Calculated properties

* Cd3SeTe2 (Cc), Sb substituting for Se, 1 in 6: PBEsol (remark: doubtful) net spin moment of the cell 0.108 μB, largest spin moment on one atom 0.019 μB
* MgZnO2 (I-42d, #122), neutral Mg vacancy, under +0.75% of biaxial strain in the (001) plane, 32-atom cell: SCAN net spin moment of the cell 2 μB, largest spin moment on one atom 0.392 μB
* Cr2Ti2NbN5 (I4mm, #107), neutral Ti vacancy (site 1 of 2), 50-atom cell: r2SCAN (remark: not the ground state; doubtful) net spin moment of the cell 27.04 μB
* Co2TeO3Cl2, N substituting for O (site 2 of 2) in a sheet, 1 in 12: PBEsol net spin moment of the cell 23 μB, largest spin moment on one atom 2.421 μB
* stannite Cu2ZnGeS4 (I-42m, #121), Ir replacing Cu, 1 in 8: r2SCAN+D3(BJ)-ATM (remark: doubtful) net spin moment of the cell 2 μB, largest spin moment on one atom 0.868 μB
* Sr2ZrMnO6 (Fm-3m), F substituting for O, 1 in 24: r2SCAN (remark: not the ground state) net spin moment of the cell 13 μB, largest spin moment on one atom 3.392 μB
* Ba3Sc4O9 (R-3m), Ti substituting for Sc (site 2 of 2), 1 in 12: r2SCAN net spin moment of the cell 1 μB, largest spin moment on one atom 0.629 μB
* BaRhF6 (R-3m), O substituting for F, 16.7% O: HSE06 net spin moment of the cell 2 μB, largest spin moment on one atom 0.883 μB
* Al6N5P (P31m), C substituting for P, 1 in 6: r2SCAN+D3(BJ)-ATM net spin moment of the cell 1 μB, largest spin moment on one atom 0.336 μB
* CsO (Cmce, #64), P replacing O, 1 in 16: TASK net spin moment of the cell 1 μB, largest spin moment on one atom 0.287 μB
* InGaAl2P4 (R3m, #160), neutral Ga vacancy, 32-atom cell: r2SCAN (remark: doubtful: the moment doesn't fit the electron count, so bands are partly filled on this k-mesh) net spin moment of the cell 1.224 μB, largest spin moment on one atom 0.290 μB
* LiO (C2/m), Mg substituting for Li, 12.5% Mg: mTASK net spin moment of the cell 1 μB, largest spin moment on one atom 0.482 μB